Simulation summary

At the HSE06 level, Y(Al)-Vac(Al) in α-aluminum(III) oxide [R-3c, no. 167] (remark: the host may rearrange around Y_Al–v_Al(+3); Y_Al–v_Al can rearrange into a lower defect; v_Al(+2) can rearrange into a lower defect; the host may rearrange around v_Al(+2); v_Al can rearrange into a lower defect) shows a binding energy E_b for (Y(Al)–Vac(Al))[3+] formed from Y(Al)[+] + Vac(Al)[2+] (positive means attraction) of 0.54 eV. At the r2SCAN level, a (001)-oriented Nb2Ca4O9 surface [P21/c, no. 14] (half a layer of Ca termination above O, from the bulk band edges) shows an IP of 4.33 eV. At the r2SCAN level, C on Si's site next to S on O's site in alpha-quartz SiO2 [P3221] (remark: C_Si–S_O can rearrange into a lower defect) shows an ε(+/0) − E_v of 1.22 eV and an ε(0/-) − E_v of 6.21 eV. According to DD-RSH-CAM, the Mn(Mg) defect in CaMgAsO4F [C2/c, no. 15] has an ε(2+/+) − E_v of 1.40 eV, an E_c − ε(2+/+) of 7.43 eV, an ε(+/0) − E_v of 3.62 eV and an E_c − ε(+/0) of 5.22 eV. At the r2SCAN level, a neutral O vacancy in BaBAsO5 [P3121] (site 6c at 0.15 0.58 0.32, O-rich) shows a formation energy of the unrelaxed defect of 2.85 eV and a total magnetic moment change ΔM of 0.0 μB. At the r2SCAN level, a (001)-oriented Au4La2GeSi3 surface [P-4m2, no. 115] (half a layer of Au termination above La and, on the other side, half a layer of Au termination above GeSi) shows an average surface energy of 1.24 J/m² and a mean tensile surface stress τ (in-plane average) of 2.4 N/m. According to r2SCAN, the (10-1) surface of VAs2 [C2/m] (ending in As over As and V) has a surface energy γ of 0.97 J/m². According to HSE06, a (100)-oriented In2SeS2 surface [I41md, no. 109] (half a layer of S termination above In, from the bulk band edges) has an electron affinity χ of 3.72 eV. According to r²SCAN+rVV10 with HSE06 band edges, Fe on Ga's site in GaAlSb2 [I-42d] (in the growth that favours it most) has an E_f(q = +1, E_F = E_VBM) of 2.00 eV, an E_f(q = 0, E_F = E_VBM) of 1.36 eV, an E_f(q = -1, E_F = E_VBM) of 1.87 eV and an E_f(q = -2, E_F = E_VBM) of 3.12 eV. At the HSE06 level, the (11-20) surface of Al3O3(PO4) [R3m] (ending in AlO over O, from the bulk band edges) shows an IP of 8.99 eV. According to r²SCAN with HSE06 band edges, the Vac(Ba) defect in double perovskite barium indium niobate (remark: further charges may be stable) has an ε(2+/-) − E_v of 0.50 eV, an E_c − ε(2+/-) of 4.62 eV, an ε(-/2-) − E_v of 0.72 eV and an E_c − ε(-/2-) of 4.40 eV. According to r²SCAN with HSE06 band edges, interstitial H in AuAsO4 [C2/c] has a number of singly occupied orbitals in the +1 charge state of 0.00, a number of singly occupied orbitals in the 0 charge state of 1 and a number of singly occupied orbitals in the -1 charge state of 0.00.